| crystal | case | functional | remark | electronic energy of the singlet relative to the triplet [eV] |
|---|---|---|---|---|
| gaseous MoCl4(thf)2 | name: tetrachlorobis(tetrahydrofuran)molybdenum | ωB97M-V//ωB97X-D3(BJ) | the singlet is spin-contaminated, so the true gap is probably about twice this | 0.29 |
| gaseous Mo(NCMe)2 | name: bis(acetonitrile)molybdenum | PBE0-D3(BJ)//ωB97X-D3(BJ) | the singlet is spin-contaminated, so the true gap is probably about twice this | 0.33 |